Simulation summary

With r2SCAN meta-GGA, we obtain for a (001)-oriented orthorhombic MgNiO3 surface (Pnma, no. 62) (film thickness 7.3 Å) an electron affinity χ of 6.2 eV.
Calculations on a (10-10)-oriented hexagonal La3IrNi2Sn3 surface (P-62m, no. 189) (film thickness 12.8 Å) with r2SCAN meta-GGA yield a surface energy σ of 1.1 J/m^2.
Calculations on cubic Ba3MgO (Pm-3m, no. 221) with vdW-DF3-opt1 yield an electronic DOS in a window of about ±0.4 eV centered on the Fermi energy of 0.951 states/eV per atom.
With BEEF-vdW, we obtain for Cu replacing Ag (Cu(Ag)) in tetragonal Sr2Ir3AgSn4 (P-4m2, no. 115) (1 out of 4) an electronic DOS in a window of about ±0.4 eV centered on the Fermi energy of 0.607 states/eV per atom.
Calculations on a (001) film of Ti3Ni (about 8 Å thick) with HSE06 hybrid DFT yield an E_vac − EF of 3.9 eV.
Calculations on Ca2Ni2Zn (Immm) with PET-OMat-S (machine-learned potential) yield a bulk modulus B of 61 GPa.
With rVV10, we obtain for a neutral H interstitial in In5GaTeSe5 (P3m1) (36-atom cell) a computed ε(lowest unoccupied) − ε(highest occupied) of 0.000 eV.
Calculations on a (101)-oriented tetragonal CuGaAl surface (P4/nmm, no. 129) (film thickness 9.9 Å) with AM05 yield an E_vac − EF of 4.0 eV.